First-principles data

Task: estimate the r2SCAN on r2SCAN+rVV10 geometries result for a surface Mo atom (bonded to 10 Mo, and to N of the adsorbate; 0.1 Å above the adsorbate-free surface's top heavy atom) beside reacted N2O (split into N2 (on Mo) and O (on Mo)) on bare Mo(110) (coverage 0.89 per nm²) (remark: other products may be lower).
Answer: initial-state Bader charge of Mo (no core hole) 0.30 e and Bader charge on Mo in the core-hole state, including the charge of the hole -0.14 e